Compound; Space group; System; Theory; Remark; Result
rhombohedral NaTi₃O₂N₂; No. 166; -; DFT-r2SCAN; -; "volumetric mass density 4.71 g/cc; decomposition energy (negative if stable) 13 meV per atom; cohesive energy per atom 6.14 eV/atom; electronic density of states at the Fermi level N(E_F) 0.38 per eV per atom"
(118)-oriented tetragonal MgPt₄Ga surface; No. 139; -; DFT-r2SCAN; -; surface energy per unit area 1.42 J/m^2
orthorhombic La₂CuAu₃; No. 44; -; DFT-r2SCAN; -; E_form -0.75 eV/atom
(001)-oriented orthorhombic Ni₃SnBi surface; No. 62; -; DFT-r2SCAN; -; ΔE_ads of undissociated CO₂ at the r²SCAN level -0.12 eV
cubic BaMgSiO₄ (barium magnesium orthosilicate); No. 198; -; DFT-r2SCAN; -; magnetic moment 0.00 μB/atom
Mg2CdSe3; Cc; -; r2SCAN+rVV10; -; bulk elastic modulus 52 GPa
K2Ca9Ni6Ru18P24; P4mm; -; DFT-r2SCAN; -; "volumetric mass density 5.72 g/cc; decomposition energy (negative if stable) 20 meV per atom; cohesive energy per atom 5.03 eV/atom; electronic density of states at the Fermi level N(E_F) 0.41 per eV per atom"
Hf3AsN3; P-31m; -; DFT-r2SCAN; -; bulk elastic modulus 149 GPa
(011̄)-oriented triclinic Cs₁₂TiSn₃Te₁₂ surface; No. 1; -; DFT-r2SCAN; may be polar; surface energy per unit area 0.21 J/m^2
monoclinic ordered Hg₀.₇₅Cd₀.₂₅Te₀.₅S₀.₅; No. 5; -; r2SCAN+rVV10; -; bulk elastic modulus 51 GPa
tetragonal Sr₂InO₃Cl; No. 129; -; r2SCAN+rVV10; -; "volumetric mass density 5.15 g/cc; cohesive energy per atom 4.99 eV/atom"
orthorhombic ordered Hg₀.₄Zn₀.₆SnP₂; No. 43; -; r2SCAN+rVV10; -; E_form -0.16 eV/atom
tetragonal ordered CsGa₀.₄Al₀.₆Te₂; No. 140; -; DFT-HSE06; -; theoretical electronic band gap 2.07 eV
triclinic Si₃O₃(PO₄)₂; No. 1; -; r2SCAN+rVV10; -; "volumetric mass density 2.58 g/cc; decomposition energy (negative if stable) 22 meV per atom; cohesive energy per atom 6.03 eV/atom"
triclinic Ir₆Pd₂B₈Br₃; No. 2; -; DFT-r2SCAN; -; magnetic moment 0.00 μB/atom
monoclinic Li₉Ti₂₀N₃₀; No. 12; -; DFT-r2SCAN; -; bulk elastic modulus 214 GPa
(101̄0)-oriented hexagonal KLa₂Te₃ surface; No. 194; -; r2SCAN+rVV10; -; surface energy per unit area 0.59 J/m^2
orthorhombic Al₅As₃S₃; No. 33; -; DFT-HSE06; -; "theoretical minimum direct energy gap 3.10 eV; theoretical E_g^SOC 3.06 eV"
hexagonal Lu₃YN₄; No. 194; neutral V_N center; DFT-r2SCAN; -; vacancy-induced change in total magnetic moment 0.00 Bohr magnetons
B1 magnesium oxide; -; Agᵢ center; r2SCAN, against HSE06's band edges; -; "donor ionisation energy (E_C − E_D) 0.89 eV; acceptor level position above E_v 6.30 eV; deepest defect energy level (above the VBM or below the CBM, whichever is closer) 1.17 eV"
monoclinic NaCuReCl₆; No. 4; -; r2SCAN+rVV10; -; "shear modulus 10 GPa; modulus of elasticity 27 GPa"
HfCl2; P63/mmc; -; HSE06+D3; -; cell volume per atom 19.9 A^3/atom
rhombohedral InSe (indium monoselenide); No. 166; -; DFT-r2SCAN; -; cell volume per atom 33.8 A^3/atom
(101̄2)-oriented trigonal PdCuSb₂ surface; No. 164; -; DFT-r2SCAN; -; surface energy per unit area 0.72 J/m^2
triclinic LiAgCuMg₄In₂AlS₁₀; No. 1; -; DFT-r2SCAN; -; temperature derivative of the energy gap near 300 K at constant lattice parameters, from r2SCAN lattice dynamics -0.696 meV/K
orthorhombic Mo₂N (dimolybdenum nitride); No. 63; (001) surface, slab: large; learned potential, on a structure that it relaxed and DFT didn't; -; "H adsorption energy from a machine-learned potential (geometry optimized with that potential, not DFT) -0.52 eV; N adsorption energy from a machine-learned potential (geometry optimized with that potential, not DFT) -0.26 eV; adsorption energy of H relative to that of N from a machine-learned potential, on a structure relaxed with that potential rather than DFT -0.26 eV"
hexagonal LaTaNi₂Si₂; No. 194; -; DFT-r2SCAN; -; cell volume per atom 16.9 A^3/atom
trigonal CaMgBiI; No. 156; -; r2SCAN+rVV10; -; cell volume per atom 34.8 A^3/atom
monoclinic CoTaTe₂; No. 14; -; r2SCAN+rVV10; -; E_form -0.30 eV/atom
monoclinic ordered Mg₇Cd₃Zn₇Te₀.₅Se₁₇.₅; No. 8; -; HSEsol; -; E_form -1.00 eV/atom
orthorhombic Hf₆N₂Po; No. 18; -; DFT-r2SCAN; -; E_form -1.03 eV/atom
tetragonal Ta₄Rh₉Pt₇; No. 123; -; DFT-PBEsol; -; cell volume per atom 14.6 A^3/atom